Computed values

With GGA-PBE, we obtain for Al$_{2}$AsBi [No. 160] a crystal density of 4.994 g cm⁻³, a mean nearest-neighbor separation of 2.565 angstrom, a unit-cell edge length a of 4.291 angstrom, a lattice constant c of 21.13 angstrom and a Bi-site bond length averaged over the 4 nearest neighbours of 2.713 angstrom.
Calculations on L12 Ni$_{3}$Ge [No. 221] with GGA-PBE yield a crystal density of 9.011 g cm⁻³, a mean nearest-neighbor separation of 2.531 angstrom, a unit-cell edge length a of 3.579 angstrom and a Ge-site bond length averaged over the 12 nearest neighbours of 2.531 angstrom. In experiments on Ni3Ge (Pm-3m), a = 3.56 Å (L1_2).
Calculations on GaTlSeTe [No. 187] with PBE+D3(BJ) yield a crystal density of 6.694 g cm⁻³, a mean nearest-neighbor separation of 2.689 angstrom, a unit-cell edge length a of 4.089 angstrom, a lattice constant c of 16.47 angstrom and a Tl-site bond length averaged over the 4 nearest neighbours of 2.864 angstrom.
With GGA-PBEsol, we obtain for Ge3SSe2 [P-3m1] a crystal density of 5.466 g cm⁻³, a mean nearest-neighbor separation of 2.731 angstrom, a unit-cell edge length a of 3.883 angstrom, a lattice constant c of 9.488 angstrom and a Ge-site bond length averaged over the 6 nearest neighbours of 2.744 angstrom.
With GGA-PBE, we obtain for SnZrSr$_{2}$O$_{6}$ [No. 123] a crystal density of 5.614 g cm⁻³, a mean nearest-neighbor separation of 2.231 angstrom, a unit-cell edge length a of 4.156 angstrom, a lattice constant c of 8.242 angstrom and a shortest distance between tin and a neighbouring atom of 2.040 angstrom.
With GGA-PBE, we obtain for MoZrN$_{2}$ [No. 166] a crystal density of 8.048 g cm⁻³, a mean nearest-neighbor separation of 2.228 angstrom, a unit-cell edge length a of 3.197 angstrom, a lattice constant c of 15.04 angstrom and a Zr-site bond length averaged over the 6 nearest neighbours of 2.238 angstrom.
With DFT-LDA, we obtain for AlRuMnTa [No. 216] (-1.5% biaxial strain parallel to (001)) a crystal density of 11.44 g cm⁻³, a mean nearest-neighbor separation of 2.580 angstrom, a d$_{min}$(Mn–first shell) of 2.580 angstrom, a longest Mn bond length in the first coordination shell of 2.580 angstrom and an out-of-plane strain normal to (001) of 1.485 %.
With GGA-PBE, we obtain for LaH2Cl [P6/mmm] a crystal density of 3.483 g cm⁻³, a mean nearest-neighbor separation of 2.503 angstrom, a unit-cell edge length a of 4.161 angstrom, a lattice constant c of 5.608 angstrom and a La-site bond length averaged over the 6 nearest neighbours of 2.402 angstrom.
Calculations on VTa$_{3}$C$_{4}$ [No. 221] with GGA-PBEsol yield a crystal density of 12.62 g cm⁻³, a mean nearest-neighbor separation of 2.193 angstrom, a unit-cell edge length a of 4.387 angstrom and a Ta-site bond length averaged over the 6 nearest neighbours of 2.193 angstrom.
Calculations on SnPbS$_{2}$ [No. 26] with rev-vdW-DF2 yield a crystal density of 6.372 g cm⁻³, a mean nearest-neighbor separation of 2.675 angstrom, a unit-cell edge length a of 4.109 angstrom, a cell length b of 4.281 angstrom, a lattice constant c of 11.56 angstrom and a shortest distance between lead and a neighbouring atom of 2.823 angstrom. In experiments on SnPbS2 (teallite, Pnma), the density is 6.36 g/cm³ (measured on mineral).
With GGA-PBEsol, we obtain for CrHf$_{2}$CN$_{2}$ [No. 139] (remark: not the ground state) a crystal density of 11.52 g cm⁻³, a mean nearest-neighbor separation of 2.159 angstrom, a unit-cell edge length a of 3.103 angstrom, a lattice constant c of 13.44 angstrom and a Cr-site bond length averaged over the 6 nearest neighbours of 2.201 angstrom.
Calculations on MoCuKN$_{2}$ [No. 115] with GGA-PBE yield a crystal density of 4.508 g cm⁻³, a mean nearest-neighbor separation of 2.215 angstrom, a unit-cell edge length a of 3.643 angstrom, a lattice constant c of 6.288 angstrom and a Mo-site bond length averaged over the 4 nearest neighbours of 2.056 angstrom.
Calculations on Nb$_{2}$TaP$_{3}$ [No. 187] with GGA-PBE yield a crystal density of 7.949 g cm⁻³, a mean nearest-neighbor separation of 2.545 angstrom, a unit-cell edge length a of 3.327 angstrom, a lattice constant c of 10.02 angstrom and a P-site bond length averaged over the 6 nearest neighbours of 2.545 angstrom.
Calculations on spinel Ni$_{3}$O$_{4}$ with GGA-PBE yield a crystal density of 5.921 g cm⁻³, a mean nearest-neighbor separation of 1.922 angstrom, a unit-cell edge length a of 8.136 angstrom and an avg. 1NN shell distance (Ni site) of 1.942 angstrom.
With GGA-PBE, we obtain for Hf$_{4}$CN [No. 13] a crystal density of 12.69 g cm⁻³, a mean nearest-neighbor separation of 2.240 angstrom, a unit-cell edge length a of 5.720 angstrom, a cell length b of 6.391 angstrom, a lattice constant c of 5.720 angstrom and an interaxial angle β in the conventional cell of 112.2 deg.
Calculations on Hg$_{6}$TaMg [No. 187] with GGA-PBE yield a crystal density of 13.62 g cm⁻³, a mean nearest-neighbor separation of 3.012 angstrom, a unit-cell edge length a of 6.395 angstrom, a lattice constant c of 4.851 angstrom and a Ta-site bond length averaged over the 12 nearest neighbours of 3.101 angstrom.
Calculations on Zn$_{2}$Mg$_{5}$Se$_{7}$ [No. 71] with r²SCAN yield a crystal density of 4.783 g cm⁻³, a mean nearest-neighbor separation of 2.697 angstrom, a unit-cell edge length a of 3.836 angstrom, a cell length b of 5.429 angstrom, a lattice constant c of 26.84 angstrom and a Se-site bond length averaged over the 6 nearest neighbours of 2.713 angstrom.
Calculations on GeSnO$_{4}$ [No. 65] with GGA-PBEsol yield a crystal density of 6.546 g cm⁻³, a mean nearest-neighbor separation of 1.929 angstrom, a unit-cell edge length a of 6.451 angstrom, a cell length b of 6.562 angstrom, a lattice constant c of 3.060 angstrom and a Ge-site bond length averaged over the 6 nearest neighbours of 1.924 angstrom.
With GGA-PBEsol, we obtain for Ta3MoS6 [R3] a crystal density of 8.047 g cm⁻³, a mean nearest-neighbor separation of 2.423 angstrom, a unit-cell edge length a of 5.691 angstrom, a lattice constant c of 18.35 angstrom and a S-site bond length averaged over the 4 nearest neighbours of 2.447 angstrom.
Calculations on Al$_{4}$GaInAs$_{6}$ [No. 156] with GGA-PBEsol yield a crystal density of 4.333 g cm⁻³, a mean nearest-neighbor separation of 2.466 angstrom, a unit-cell edge length a of 4.061 angstrom, a lattice constant c of 19.91 angstrom and an As-site bond length averaged over the 4 nearest neighbours of 2.489 angstrom.
Calculations on K4ZnAs2 [C2221] with r²SCAN yield a crystal density of 2.635 g cm⁻³, a mean nearest-neighbor separation of 2.924 angstrom, a unit-cell edge length a of 5.835 angstrom, a cell length b of 9.940 angstrom, a lattice constant c of 16.15 angstrom and an avg. 1NN shell distance (As site) of 2.283 angstrom.
Calculations on ZnMn$_{6}$Ge [No. 123] with GGA-PBE (remark: not the ground state) yield a crystal density of 8.037 g cm⁻³, a mean nearest-neighbor separation of 2.491 angstrom, a unit-cell edge length a of 4.991 angstrom, a lattice constant c of 3.878 angstrom and a Zn-site bond length averaged over the 12 nearest neighbours of 2.583 angstrom.
Calculations on SnInRh$_{2}$La [No. 107] with GGA-PBEsol yield a crystal density of 8.882 g cm⁻³, a mean nearest-neighbor separation of 2.749 angstrom, a unit-cell edge length a of 4.431 angstrom, a lattice constant c of 11.01 angstrom and a Sn-site bond length averaged over the 5 nearest neighbours of 2.621 angstrom.
With r²SCAN, we obtain for chalcopyrite InLiS$_{2}$ a crystal density of 3.389 g cm⁻³, a mean nearest-neighbor separation of 2.446 angstrom, a unit-cell edge length a of 5.699 angstrom, a lattice constant c of 11.22 angstrom and a S-site bond length averaged over the 4 nearest neighbours of 2.455 angstrom. In the lab, InLiS2 (Pna21) shows a density of 3.52 g/cm³ (single crystal, as-grown, yellowish).